DFT results

HSE06 ΔSCF gives an O atom (bonded to 3 Al at 1.75 to 1.95 Å; 2.4 Å from the defect's centre; 4.5 Å into the amorphous Al2O3 from the other interface) at interstitial H (charge -1; 4.7 Å into the amorphous Al2O3 from the interface) in a stack of all-amorphous HfO2-on-Al2O3 stack (remark: atoms' shifts narrowly missed their lab check; one small model of the interface) a defect-induced shift in the O 1s binding energy of the same atom of 0.15 eV. HSE06 on r²SCAN geometries predicts that In2O3 (space group Ia-3) with 6.25% of the In atoms replaced by Se (1.9×10²¹ cm⁻³) (dopants: neutral and periodic, site neighbors: 6 O, lattice: undoped r2SCAN, site symmetry: 1, SOC: off) (remark: not checked against measurements; another form is close in energy, and other methods may prefer it; one dopant per cell can't show mixed charge states) has a ratio of free-electron concentration to dopant concentration of 1. TASK on r²SCAN geometries gives F-43m ZnTe containing 2.8×10²⁰ cm⁻³ of Ga_Zn defects (1.56% of Zn sites) (periodically arranged neutral impurities, cell dimensions from r2SCAN+rVV10 for the undoped crystal, no spin-orbit interaction) (remark: not checked against measurements) a folding-corrected conduction band slope dE/dk relative to the undoped band's, at the energy one electron per dopant would fill up to of 0.99, a Bloch character of the unfolded conduction band at the filling level for one electron per dopant atom of 93 %, a Ga character of the CB (at E_F for 1 e⁻ per dopant) of 0.4 % and a percentage contribution of the replaced atom to the undoped conduction band, at the level it would fill to if each dopant gave one electron of 0.8 %. RPBE//rev-vdW-DF2 predicts that the surface reaction SiH3Br_ads → SiH3_ads + Br_ads on tetragonal MoSi2(110) terminated by both Mo and Si atoms (remark: not checked against measurements) has a reaction energy E_rxn, non-interacting separate adsorbates of -0.17 eV.